Computed values

aqueous-phase [Co(C6H5O)(H2O)5]+, octahedral, quartet, ligand bound by 1 phenolic O; ligand, in any protonation state: phenolate | B3LYP-D4/C-PCM with no outer waters | O–H distance for the bond involving the most positive hydrogen atom: 0.971 Å | zero-point vibrational energy: 566.1 kJ mol⁻¹ | coordination number of Co: 6
aqueous [Cu(C2H6O7P2)(H2O)3], square pyramidal, doublet, ligand bound by 2 phosphoryl O, protonated at alcohol O and phosphoryl O ×2; ligand, in any protonation state: 1-hydroxyethane-1,1-diphosphonate | B3LYP-D4/C-PCM with no outer waters | O–H distance for the bond involving the most positive hydrogen atom: 0.972 Å | zero-point vibrational energy: 480.0 kJ mol⁻¹ | coordination number of Cu: 5
[CrF2(OH)(H2O)3] species in an aqueous medium, octahedral, quartet | B3LYP-D4/C-PCM with no outer waters | O–H distance for the bond involving the most positive hydrogen atom: 0.973 Å | zero-point vibrational energy: 239.4 kJ mol⁻¹ | coordination number of Cr: 6
aqueous [PtCl2(OH)4]²⁻, octahedral, singlet | B3LYP-D4/C-PCM with no outer waters | O–H distance for the bond involving the most positive hydrogen atom: 0.971 Å | zero-point vibrational energy: 144.5 kJ mol⁻¹ | coordination number of Pt: 6